DFT results

lanthanum on hafnium's site in a stack of monoclinic HfO2(010) sandwiched between TiN(001) electrodes, 10.6 Å from the electrode's outer plane at interface 1, in the monoclinic HfO2, at a site bonded to 7 O, 9.4×10¹³ per cm²
functional: r²SCAN
remark: one site in one model
charge state at the electrode's Fermi level: -1 e
number of Bader electrons that the electrode gains from the defect: -0.42
Bader charge of the La atom: 2.13 e
length of the La atom's shortest bond, to O: 2.21 Å